Calculated properties

crystal	space group	system	functional	remark	result
Ru2PdNiSiGe3	P1	P1 ordering, 50% unlike pairs	PET-OMat-S (machine-learned potential)	-	modulus of rigidity (Hill average) 63.70 GPa; Hill-averaged Young's modulus 167.9 GPa; highest Γ-point phonon frequency of the simulation cell 353.5 cm⁻¹; E − E(Cm ordering) -2.064 meV/atom; Poisson's ratio (Voigt–Reuss–Hill average) 0.318; longitudinal wave velocity of the polycrystalline aggregate 5.258 km/s
ZrCrGaC	P3m1	-	MACE-MPA-0 (machine-learned potential)	-	modulus of rigidity (Hill average) 70.45 GPa; Hill-averaged Young's modulus 179.3 GPa; C11 211.2 GPa; C12 77.03 GPa; C13 97.46 GPa; C33 219.9 GPa
ordered ZnSe0.2Te0.8	I-4m2	-	MACE-MPA-0 (machine-learned potential)	-	modulus of rigidity (Hill average) 21.08 GPa; Hill-averaged Young's modulus 55.07 GPa; C11 81.15 GPa; C12 22.33 GPa; C13 38.88 GPa; C33 63.69 GPa
UOS	P4/nmm	-	PET-OMat-S (machine-learned potential)	-	modulus of rigidity (Hill average) 60.19 GPa; Hill-averaged Young's modulus 154.3 GPa; C11 208.4 GPa; C12 80.51 GPa; C13 82.85 GPa; C33 159.0 GPa
Fe3Pt2PdNi6	Pmm2	-	MACE-MPA-0 (machine-learned potential)	-	modulus of rigidity (Hill average) 92.90 GPa; Hill-averaged Young's modulus 241.8 GPa; Poisson's ratio (Voigt–Reuss–Hill average) 0.301; longitudinal wave velocity of the polycrystalline aggregate 5.390 km/s; isotropic aggregate V_S 2.873 km/s; Debye characteristic temperature from elastic data 411.8 K
CaPuO4	R-3m	-	PET-OMat-S (machine-learned potential)	-	modulus of rigidity (Hill average) 47.63 GPa; Hill-averaged Young's modulus 127.1 GPa; C11 182.1 GPa; C12 121.3 GPa; C13 85.40 GPa; C33 200.1 GPa
SbAlBr6	C2/m	-	PET-OMat-S+D3(BJ) (machine-learned potential)	-	modulus of rigidity (Hill average) 3.93 GPa; Hill-averaged Young's modulus 10.06 GPa; Poisson's ratio (Voigt–Reuss–Hill average) 0.280
V3AlN	Cmcm	-	MACE-MPA-0 (machine-learned potential)	-	modulus of rigidity (Hill average) 67.81 GPa; Hill-averaged Young's modulus 183.3 GPa; Poisson's ratio (Voigt–Reuss–Hill average) 0.351; longitudinal wave velocity of the polycrystalline aggregate 7.471 km/s; isotropic aggregate V_S 3.576 km/s; Debye characteristic temperature from elastic data 521.0 K
Mo3Pt2Cu3	R32	-	MACE-MPA-0 (machine-learned potential)	-	modulus of rigidity (Hill average) 69.09 GPa; Hill-averaged Young's modulus 189.1 GPa; C11 331.2 GPa; C12 188.3 GPa; C13 196.5 GPa; C33 332.0 GPa
CrPt4CoP	P4/mmm	-	r2SCAN meta-GGA	doubtful	modulus of rigidity (Hill average) 77.70 GPa; Hill-averaged Young's modulus 207.3 GPa; C11 296.0 GPa; C12 206.2 GPa; C13 141.6 GPa; C33 307.8 GPa
Sn3Zn3SeTe5	P2/m	-	PET-OMAD-S (machine-learned potential)	-	modulus of rigidity (Hill average) 20.48 GPa; Hill-averaged Young's modulus 54.19 GPa; Poisson's ratio (Voigt–Reuss–Hill average) 0.323; longitudinal wave velocity of the polycrystalline aggregate 3.386 km/s; isotropic aggregate V_S 1.732 km/s; Debye characteristic temperature from elastic data 195.7 K
Nb3Co8Zn	P3m1	-	PET-OMat-S (machine-learned potential)	-	modulus of rigidity (Hill average) 82.44 GPa; Hill-averaged Young's modulus 216.7 GPa; C11 336.6 GPa; C12 140.8 GPa; C13 118.3 GPa; C33 322.0 GPa
Fe5CoPd6	Immm	-	EAM (force field)	-	modulus of rigidity (Hill average) 56.13 GPa; Hill-averaged Young's modulus 152.5 GPa; Poisson's ratio (Voigt–Reuss–Hill average) 0.358; longitudinal wave velocity of the polycrystalline aggregate 5.002 km/s; isotropic aggregate V_S 2.352 km/s; Debye characteristic temperature from elastic data 332.5 K
InScPt2Ga2	P-3m1	-	PET-MAD-S 1.6 (machine-learned potential)	-	modulus of rigidity (Hill average) 28.76 GPa; Hill-averaged Young's modulus 79.46 GPa; C11 196.0 GPa; C12 128.5 GPa; C13 67.50 GPa; C33 132.8 GPa
Pb2CdSnS4	R-3m	-	GGA-PBEsol	-	modulus of rigidity (Hill average) 27.41 GPa; Hill-averaged Young's modulus 72.19 GPa; C11 98.56 GPa; C12 48.23 GPa; C13 51.25 GPa
ZrTi2Pt2NiGe3	P1	P1 ordering, 56% unlike pairs	PET-OMat-S+D3(BJ) (machine-learned potential)	-	modulus of rigidity (Hill average) 68.14 GPa; Hill-averaged Young's modulus 178.7 GPa; highest Γ-point phonon frequency of the simulation cell 307.4 cm⁻¹; E − E(Cm ordering) -1.996 meV/atom; Poisson's ratio (Voigt–Reuss–Hill average) 0.312; longitudinal wave velocity of the polycrystalline aggregate 5.200 km/s